{"compound": "gas-phase reaction Cu(hfac)(PH3) → Cu(hfac) + PH3", "system": "hfac: hexafluoroacetylacetonato", "method": "PBE0-D3(BJ)", "Cu-P bond length to the leaving ligand in the reactant [Å]": 2.119, "Wiberg-Mayer bond order to the leaving group (total)": 0.54, "compliance-based force constant of the bond that breaks [N/m]": 166, "Q_Bader(L), L = leaving ligand, reactant geometry [e]": 0.19, "vertical bond dissociation energy, electronic energy only [kJ mol⁻¹]": 176}